Relaxed structures from a DFT study of the etch step CH2F2(g) → CH2F (on 1 Sb) + F (on 1 Ga) (CH2F2 breaking its C-F bond) on bare GaSb(110)

They can include metastable forms, forms that only their symmetry keeps from distorting, and reference structures, such as a clean host or a free molecule. Many lattices were held, and may come from another functional. Learned potentials proposed many of the starting structures, and made any amorphous part.

A slab (1 C, 2 F, 30 Ga, 2 H and 30 Sb atoms), relaxed in r2SCAN+rVV10 with the first 24 atoms held:
65
Lattice="12.9496 0 0 0 12.209 0 0 0 25" pbc="T T F"
Sb 2.157 4.775 6.002
Sb 6.475 4.777 6
Sb 10.793 4.775 6.002
Sb 2.159 10.876 6
Sb 6.475 10.875 6.001
Sb 10.791 10.876 6
Ga 0 3.484 6.759
Ga 4.317 3.487 6.758
Ga 8.633 3.487 6.758
Ga 0 9.585 6.756
Ga 4.316 9.586 6.758
Ga 8.633 9.586 6.758
Sb 0 1.48 8.437
Sb 4.318 1.482 8.436
Sb 8.632 1.482 8.436
Ga 2.156 6.043 8.356
Ga 6.475 6.041 8.355
Ga 10.794 6.043 8.356
Sb 0 7.59 8.443
Sb 4.316 7.584 8.438
Sb 8.634 7.584 8.438
Ga 2.16 12.147 8.351
Ga 6.475 12.145 8.352
Ga 10.789 12.147 8.351
Ga 0.005 3.034 10.587
Ga 4.32 3.038 10.58
Ga 8.635 3.035 10.588
Sb 2.161 4.58 10.594
Sb 6.479 4.581 10.591
Sb 10.795 4.579 10.593
Ga 4.319 9.143 10.587
Ga 8.634 9.144 10.583
Ga 12.947 9.147 10.589
Sb 2.158 10.683 10.587
Sb 6.476 10.688 10.594
Sb 10.789 10.69 10.592
Sb 0 1.484 12.747
Sb 4.318 1.496 12.725
Sb 8.632 1.487 12.749
Sb 0.006 7.587 12.741
Sb 4.321 7.575 12.735
Sb 8.634 7.59 12.736
Ga 2.159 6.032 12.841
Ga 6.483 6.034 12.836
Ga 10.791 6.044 12.827
Ga 10.79 12.146 12.831
Ga 2.165 12.153 12.817
Ga 6.469 12.154 12.833
Ga 0 3.494 14.428
Ga 8.63 3.494 14.432
Ga 4.343 9.572 14.422
Ga 8.645 9.586 14.427
Ga 12.946 9.588 14.426
Ga 4.328 3.437 14.491
Sb 2.161 4.773 15.204
Sb 6.478 4.788 15.196
Sb 10.792 4.785 15.189
Sb 2.172 10.86 15.162
Sb 6.485 10.879 15.194
Sb 10.797 10.889 15.197
F 4.456 1.746 16.322
H 2.561 1.759 17
C 3.569 1.559 17.374
H 3.717 0.541 17.739
F 3.892 2.453 18.332

A slab (1 C, 2 F, 30 Ga, 2 H and 30 Sb atoms), relaxed in r2SCAN+rVV10 with the first 24 atoms held:
65
Lattice="12.9496 0 0 0 12.209 0 0 0 25" pbc="T T F"
Sb 2.157 4.775 6.002
Sb 6.475 4.777 6
Sb 10.793 4.775 6.002
Sb 2.159 10.876 6
Sb 6.475 10.875 6.001
Sb 10.791 10.876 6
Ga 0 3.484 6.759
Ga 4.317 3.487 6.758
Ga 8.633 3.487 6.758
Ga 0 9.585 6.756
Ga 4.316 9.586 6.758
Ga 8.633 9.586 6.758
Sb 0 1.48 8.437
Sb 4.318 1.482 8.436
Sb 8.632 1.482 8.436
Ga 2.156 6.043 8.356
Ga 6.475 6.041 8.355
Ga 10.794 6.043 8.356
Sb 0 7.59 8.443
Sb 4.316 7.584 8.438
Sb 8.634 7.584 8.438
Ga 2.16 12.147 8.351
Ga 6.475 12.145 8.352
Ga 10.789 12.147 8.351
Ga 0.003 3.038 10.594
Ga 4.323 3.041 10.583
Ga 8.63 3.021 10.596
Sb 2.162 4.588 10.6
Sb 6.484 4.578 10.589
Sb 10.785 4.57 10.588
Ga 4.332 9.139 10.585
Ga 8.632 9.133 10.594
Ga 12.936 9.148 10.584
Sb 2.16 10.664 10.557
Sb 6.482 10.686 10.597
Sb 10.783 10.687 10.593
Ga 2.201 0.048 12.668
Sb 4.335 7.529 12.711
Sb 12.947 7.544 12.703
Sb 8.614 7.577 12.746
Sb 8.623 1.488 12.774
Sb 12.941 1.503 12.772
Sb 4.336 1.573 12.757
Ga 10.769 6.024 12.828
Ga 6.435 12.177 12.813
Ga 10.789 12.153 12.824
Ga 2.16 5.984 12.896
Ga 6.489 5.962 12.878
Ga 4.564 9.464 14.433
Ga 12.739 9.475 14.423
Ga 8.626 9.576 14.435
Ga 0.02 3.519 14.471
Ga 8.604 3.502 14.47
Sb 2.175 10.591 14.777
Ga 4.304 3.196 14.862
Sb 2.176 4.771 15.239
Sb 6.446 4.757 15.231
Sb 10.783 4.786 15.191
Sb 10.751 10.922 15.232
Sb 6.523 10.954 15.232
H 1.39 0.588 16.203
F 4.263 1.92 16.159
C 2.046 11.969 16.49
H 3.043 0.131 16.734
F 1.494 11.306 17.569

A slab (1 C, 2 F, 30 Ga, 2 H and 30 Sb atoms), relaxed in r2SCAN+rVV10 with the first 24 atoms held:
65
Lattice="12.9496 0 0 0 12.209 0 0 0 25" pbc="T T F"
Sb 2.157 4.775 6.002
Sb 6.475 4.777 6
Sb 10.793 4.775 6.002
Sb 2.159 10.876 6
Sb 6.475 10.875 6.001
Sb 10.791 10.876 6
Ga 0 3.484 6.759
Ga 4.317 3.487 6.758
Ga 8.633 3.487 6.758
Ga 0 9.585 6.756
Ga 4.316 9.586 6.758
Ga 8.633 9.586 6.758
Sb 0 1.48 8.437
Sb 4.318 1.482 8.436
Sb 8.632 1.482 8.436
Ga 2.156 6.043 8.356
Ga 6.475 6.041 8.355
Ga 10.794 6.043 8.356
Sb 0 7.59 8.443
Sb 4.316 7.584 8.438
Sb 8.634 7.584 8.438
Ga 2.16 12.147 8.351
Ga 6.475 12.145 8.352
Ga 10.789 12.147 8.351
Ga 0.004 3.024 10.594
Ga 4.315 3.037 10.584
Ga 8.632 3.031 10.59
Sb 2.155 4.578 10.592
Sb 6.476 4.577 10.591
Sb 10.795 4.571 10.588
Ga 4.315 9.143 10.585
Ga 8.634 9.146 10.583
Ga 0.001 9.15 10.589
Sb 2.16 10.691 10.594
Sb 6.474 10.686 10.591
Sb 10.791 10.69 10.591
Sb 4.316 1.493 12.737
Sb 0.001 7.589 12.736
Sb 4.314 7.571 12.729
Sb 8.634 7.577 12.728
Sb 0.004 1.478 12.754
Sb 8.631 1.483 12.752
Ga 2.15 6.033 12.834
Ga 6.478 6.033 12.833
Ga 10.796 6.039 12.817
Ga 2.169 12.145 12.838
Ga 6.468 12.149 12.827
Ga 10.789 12.146 12.832
Ga 0.006 3.491 14.43
Ga 8.634 3.499 14.425
Ga -0.001 9.585 14.428
Ga 4.308 9.56 14.421
Ga 8.647 9.564 14.422
Ga 4.31 3.439 14.497
Sb 2.156 4.788 15.193
Sb 6.476 4.784 15.197
Sb 10.795 4.787 15.183
Sb 6.476 10.844 15.167
Sb 2.164 10.868 15.193
Sb 10.789 10.876 15.192
F 4.227 1.841 16.411
H 6.192 1.718 16.828
C 5.234 1.652 17.349
H 5.049 0.689 17.828
F 5.132 2.649 18.254
